Simulation summary

crystal	space group	system	functional	result
CsY2TlS4	P-6m2	-	GGA-PBEsol	elastic stiffness c13 29.62 GPa; elastic stiffness c33 91.02 GPa; elastic stiffness c44 26.04 GPa; ν_VRH 0.265; speed of sound (longitudinal, polycrystalline) 4.086 km/s; isotropic aggregate V_S 2.312 km/s
Ag₄SrSb₂	#166	constrained to the Ag₄SrAs₂ lattice	r²SCAN	calculated VBM–CBM gap 0.0 eV
Rb₂AgTeH	#123	-	r²SCAN	mean atomic volume 30 Å3/atom
LaPtAs	#109	(110) biaxial strain, ε = -1.5%	HSE03	electronic density of states near the Fermi level (within about 0.2 eV) 0.368 states/eV per atom; strain-induced change in total energy 6.293 meV/atom; mean in-plane stress (negative in compression) -3.048 GPa